Calculated properties

At the DFT-LDA level, a substitutional As impurity at the S site (site 2 of 2) in Pt$_3$S$_2$Se$_2$Te$_2$ in No. 156 (1-in-8 replacement) (remark: doubtful: it includes the strain energy of another functional's geometry) shows a substitutional energy of -0.07 eV.
According to MS1, a (11-20) slab of rocksaline MoMgN$_2$ (7.2 Å slab) has a CBM depth below vacuum of 3.28 eV.
According to GGA-PBEsol, a (100)-oriented slab of PdNb (thickness: approx. 9 Å, indexing: ordered cell, substitution: Hf for outermost Nb) has a work function φ of 4.25 eV.
At the GGA-PBEsol level, S substituting for Se (site 1 of 2) in Sc5SbSe4 in C2/m (1 in 12) shows a substitutional energy of -0.56 eV.
At the GGA-PBEsol level, a substitutional As impurity at the Ge site in A15 Cr$_3$Ge (1-in-8 replacement) shows a substitutional energy of 0.06 eV.
At the DFT-LDA level, TiZr$_2$HfSi$_4$O$_{16}$ in No. 115 (remark: doubtful: it includes the strain energy of another functional's geometry) shows a ΔH$_{mix}$ relative to ZrTiSi$_2$O$_8$ (I-4m2) and HfZrSi$_2$O$_8$ (I-4m2) of 3.955 meV per atom.
According to r²SCAN, Pd$_2$Cs$_4$TeSe$_3$ in No. 6 has a B$_0$ of 25 GPa.
At the r²SCAN+rVV10 level, Au substituting for Mg in MgZn3SSe3 in Cm (1 in 4) shows a substitutional energy of 4.09 eV.
At the ωB97X level, a substitutional Te impurity at the I site (5-fold site) in SnKFI$_2$ in No. 11 (1-in-12 replacement) shows a theoretical ε(lowest unoccupied) − ε(highest occupied) of 5.103 eV, a total spin moment m$_s$ of the cell of 1 μ_B and a largest single-site spin moment (m$_{max}$) of 0.308 μ_B.
According to GGA-PBEsol, a (0001) slab of tin ditelluride in No. 164 (11.4 Å slab) has a D(E) averaged from about 0.2 eV below to about 0.2 eV above E$_F$ of 0.398 states/eV per atom.
According to SOGGA, a (110)-oriented slab of distrontium divanadate (~12 Å thick, indexed on the ordered crystal's axes) has a CBM depth below vacuum of 2.69 eV.
At the GGA-PBEsol level, a (11-20) slab of CuRhIrBa in No. 160 (8.7 Å slab) shows a work function φ of 3.73 eV.
According to r²SCAN, Ta4Pt5Zn in P4/mmm has a theoretical band-gap energy of 0.00 eV.
According to vdW-DF-cx+U, a (100) slab of Fe$_2$GdB$_2$ in No. 139 (7.2 Å slab) has a work function φ of 4.34 eV.
According to r²SCAN+rVV10, a substitutional Al impurity at the In site (12-fold site) in In$_4$Ca$_3$Ge$_2$ in No. 157 (1-in-12 replacement) has a D(E) averaged from about 0.4 eV below to about 0.4 eV above E$_F$ of 0.338 states/eV per atom.
At the HSEsol level, Ag$_2$ScY$_3$ in No. 123 shows a theoretical band-gap energy of 0.00 eV.
According to DFT-LDA, a neutral vacancy on the Mo sublattice (site 3 of 3) in Mo$_3$TiS$_6$Te$_2$ in No. 1 (24-atom simulation cell, with respect to the elemental phases) (remark: doubtful: it includes the strain energy of another functional's geometry) has a defect formation enthalpy ΔH$_f$ of 6.30 eV.
According to r²SCAN, P substituting for N in Ca3MgN in Pm-3m (1 in 7) has a D(E) averaged from about 0.4 eV below to about 0.4 eV above E$_F$ of 0.624 states/eV per atom.
At the r²SCAN+rVV10 level, neutral interstitial Li in Tl$_5$LaS$_4$ in No. 2 (30-atom simulation cell, with respect to the elemental phases) shows a defect formation enthalpy ΔH$_f$ of -0.77 eV.
According to HISS, TaRuRhGa in I-4m2 has a theoretical band-gap energy of 0.00 eV.
According to HSE, CaPtP in Pmc21 has a theoretical ε(lowest unoccupied) − ε(highest occupied) of 0.184 eV.
According to vdW-DF-cx, a neutral vacancy on the Si sublattice in AlPdCaSi$_2$ in No. 119 (45-atom simulation cell, with respect to the elemental phases) (remark: doubtful: it includes the strain energy of another functional's geometry) has a defect formation enthalpy ΔH$_f$ of 1.18 eV.
According to r²SCAN, the (100) surface of CaNi2O5 in Pmmn (5.4 Å film) has a CBM depth below vacuum of 4.22 eV.
According to r²SCAN, a substitutional Cd impurity at the Bi site in BiYK$_2$S$_4$ in No. 10 (1-in-4 replacement) has a lattice parameter along the a axis of 7.043 Å, a b lattice parameter of 4.061 Å, a c lattice constant of 7.701 Å, a mean dopant–neighbour distance over the 6 closest atoms of 2.792 Å and a relative change in mean atomic volume of -1.376 %.